Computed values

FeCuP2O6 (R3) by hybrid DFT (HSE06) => magnetic moment per atom 0.50 μB per atom
V4S5Se2Te (P3m1) by DFT (LDA) => magnetic moment per atom 0.23 μB per atom
neptunium disilicide (NpSi2) (C2/c) by DFT (LDA) => magnetic moment per atom 0.00 μB per atom
IrNi5 (P-62m), at 4 GPa by v2-sregTM => magnetic moment per atom 0.69 μB per atom
Ba2MnMoO6 (I4/m), on the lattice of Sr2MnMoO6 by hybrid DFT (HSE06) (remark: doubtful) => magnetic moment per atom 0.12 μB per atom
trimanganese silicide (Mn3Si) (Pm-3m), lattice parameters set to Mn3Ge values by TM => magnetic moment per atom 1.33 μB per atom
Sc2FeCo3 (R-3m) by WC => magnetic moment per atom 0.49 μB per atom
In2CuMnS4 (Amm2) by DFT (r2SCAN) => magnetic moment per atom 0.55 μB per atom